SSeW (P-6m2), +1.6% (0001) biaxial strain / PET-MAD-S 1.6+D3(BJ) (machine-learned potential) / strain-induced change in total energy 8.455 meV per atom / average of the two in-plane principal stresses (tension taken as positive) 4.289 GPa
CrTiSiN (R3m), +2% biaxial strain in the (0001) plane / MACE-MPA-0 (machine-learned potential) / strain-induced change in total energy 6.345 meV per atom / average of the two in-plane principal stresses (tension taken as positive) 4.359 GPa